Simulation summary

outward diffusion of C at the Si/Ti-terminated C54-TiSi2(131) surface (axes a < b < c, 1.4 C atoms/nm², from its most stable site up to 2.15 Å deep to that on the surface) was studied in RPBE + harmonic transition-state theory on rescaled rev-vdW-DF2 geometries and vibrations (remark: not checked against measurements; a host atom moved far off its site; a lower minimum on the inner side makes the barrier from there higher; the highest saddle may be that of a move along the surface; rough, as the saddle is mainly a motion of other atoms; the saddle leads to a state with a displaced host atom), where its log₁₀(k/s⁻¹) at 200 °C equals 10.0, its log₁₀(k/s⁻¹) at 300 °C equals 10.5 and its log₁₀(k/s⁻¹) at 400 °C equals 10.9.